- monoclinic HfO2 [P21/c], Fe on Hf's site, charge 0, spin 2, about C1 symmetry: r2SCAN on HSE06 geometries (remark: the ground state is unsure) total net spin on iron atoms 3.55 electrons, total net spin on hafnium atoms 0.04 electrons, total net spin on oxygen atoms 0.42 electrons
- anatase (titanium(IV) oxide), Fe substituting for Ti (FeTi), charge 0, spin 2, about D2d symmetry: PBEsol on HSE06 geometries total net spin on iron atoms 3.14 electrons, total net spin on oxygen atoms 0.69 electrons, total net spin on titanium atoms 0.17 electrons
- gallium mononitride (GaN), Fe substituting for Ga (FeGa), charge 0, spin 5/2, about C3v symmetry: r2SCAN on HSE06 geometries total net spin on iron atoms 3.99 electrons, total net spin on gallium atoms 0.13 electrons, total net spin on nitrogen atoms 0.88 electrons
- bixbyite diindium trioxide [Ia-3], Fe substituting for In (FeIn), charge +2, spin 3/2, on the In site with 6 O at a mean 2.18 Å, about S6 symmetry: hybrid DFT (HSE06) total net spin on iron atoms 3.25 electrons, total net spin on indium atoms 0.05 electrons, total net spin on oxygen atoms -0.30 electrons